DFT results

At the PBE level, ordered NaTa₀.₅Nb₀.₅O₃ (No. 83) shows a compression modulus of 141 GPa. According to PET-OMat-S+D3(BJ) (machine-learned potential), antifluorite K₂Se has a compression modulus of 20 GPa. According to SevenNet-0 (machine-learned potential), Li₃Ga₂AlSO₅ (No. 1) has a compression modulus of 108 GPa. According to PBEsol, TaNbN (No. 156) has a compression modulus of 270 GPa. At the MACE-MPA-0+D3(BJ) (machine-learned potential) level, ZrSnS₄ (No. 10) shows a compression modulus of 47 GPa. According to PBE+D3(BJ), ordered BaHf₀.₅Zr₀.₅O₃ (No. 123) has a compression modulus of 158 GPa. According to PET-OMat-S (machine-learned potential), Mn₃MgC (No. 221) has a compression modulus of 121 GPa. According to SevenNet-0+D3(BJ) (machine-learned potential), ordered Mg₀.₂₅Cd₀.₂₅Zn₀.₅O (No. 6) has a compression modulus of 123 GPa. At the MACE-MPA-0 (machine-learned potential) level, SnGe5N8 (I-4) shows a compression modulus of 171 GPa. At the SevenNet-l3i5 (machine-learned potential) level, Ti2TaNbNi4Al8 (Fmm2) shows a compression modulus of 119 GPa. According to PBEsol+D3(BJ), Sr₂F₃Cl (No. 160) has a compression modulus of 50 GPa. At the MACE-MPA-0 (machine-learned potential) level, Ta₄Nb₂O₁₅ (No. 8) shows a compression modulus of 112 GPa. At the PET-OMat-S (machine-learned potential) level, ordered BeGeAs₁.₅P₀.₅ (No. 6) shows a compression modulus of 67 GPa. According to PET-OMat-S (machine-learned potential), BaCoNiAs₂ (No. 119) has a compression modulus of 64 GPa. According to PET-OMAD-S (machine-learned potential), PbSi₃Ge₄ (No. 215) has a compression modulus of 66 GPa. At the MEAM (force field) level, Fe₂CoNi₂ (No. 107) shows a compression modulus of 189 GPa. At the PET-OMat-S (machine-learned potential) level, PdNi₂ (No. 164) shows a compression modulus of 187 GPa. At the PBE+D3(BJ) level, MoSeTe (No. 160) shows a compression modulus of 53 GPa. According to PET-OMAD-S (machine-learned potential), MgCd2Hg3S6 (Cm) has a compression modulus of 58 GPa. According to PBE+D3, InGaSSe (R3m) has a compression modulus of 29 GPa. According to PET-OMat-S+D3(BJ) (machine-learned potential), W4S5SeTe2 (Cm) has a compression modulus of 58 GPa. According to PET-OMat-S (machine-learned potential), ordered PbSi₀.₂₅Ge₁.₇₅ (No. 156) has a compression modulus of 43 GPa. At the PET-MAD-S 1.6 (machine-learned potential) level, MgY₂GeSb (No. 26) shows a compression modulus of 47 GPa. According to PBEsol, ordered Cd₀.₂₅Hg₀.₂₅Zn₀.₅S (No. 156) has a compression modulus of 67 GPa.